DFT results

Within r²SCAN+U, VF₃ [P2₁/c] is found to have a calculated smallest valence-to-conduction band separation at the same k-point of 1.21 eV. Within r2SCAN, Y₂Ga₃Al₃ [R-3m] is found to have an ε_1 at 633 nm of -9.4 and an optical dielectric constant (imaginary part, 633 nm) of 32. Within r2SCAN, TiAl2Ge [I4/mmm] is found to have a resistivity × MFP, worst axis of 18.9 ×10⁻¹⁶ Ω m². BaMnSi₃O₉ [P-6c2] was studied in r²SCAN+U, where its energy offset ΔE to the next same-spin valence band equals 0.00 eV. AgAu₄In [C2/m] was studied in r2SCAN, where its elastic constant C44 equals 19.1 GPa, its elastic constant C55 equals 11.3 GPa, its elastic constant C66 equals 24.1 GPa, its elastic constant C15 equals 5.8 GPa, its elastic constant C25 equals -7.4 GPa and its elastic constant C35 equals -3.8 GPa. Measurements on LaRhO3 (Pnma) find a band gap of 1.35 eV. Measurements on LaRhO3 (perovskite, Pnma) find a band gap of 1.6 eV (approximate value). LaRhO₃ [Imma] was studied in HSE06, where its calculated smallest valence-to-conduction band separation at the same k-point equals 2.08 eV and its calculated E_g (with SOC) equals 2.08 eV. Within r2SCAN, CrCoSi [Pnma] is found to have an energy offset ΔE to the next same-spin valence band of 0.07 eV. ThCl4 [I41/a] was studied in r²SCAN+rVV10, where its electron density-of-states effective mass equals 25 m₀, its effective density of states for electrons at room temperature equals 3.2e+21 cm⁻³, its energy separation between the two lowest conduction bands equals 0.00 eV, its hole effective mass m_p* equals 0.89 m₀, its m*_DOS,h equals 1.1 m₀ and its effective valence band density of states (300 K) equals 2.8e+19 cm⁻³. LaRhGa₂ [Cmcm] was studied in r2SCAN, where its elastic constant C44 equals 38.0 GPa, its elastic constant C55 equals 65.0 GPa and its elastic constant C66 equals 0.2 GPa. C₅H₉N₃O [P2₁/c] was studied in r²SCAN+rVV10, where its mean atoms-in-molecules (AIM) charge on C equals 0.45 e, its mean atoms-in-molecules (AIM) charge on H equals 0.21 e, its mean atoms-in-molecules (AIM) charge on O equals -1.21 e and its mean atoms-in-molecules (AIM) charge on N equals -0.97 e. Within r²SCAN+rVV10, C₁₁H₁₁N₃O₆S [Cc] is found to have a volume per atom of 10 Å³ per atom. K₂BaPbBi₂ [Pmc2₁] was studied in r²SCAN+rVV10, where its electron density-of-states effective mass equals 1.2 m₀, its effective density of states for electrons at room temperature equals 3.1e+19 cm⁻³, its energy separation between the two lowest conduction bands equals 0.02 eV, its hole effective mass m_p* equals 0.45 m₀, its m*_DOS,h equals 0.74 m₀ and its effective valence band density of states (300 K) equals 1.6e+19 cm⁻³.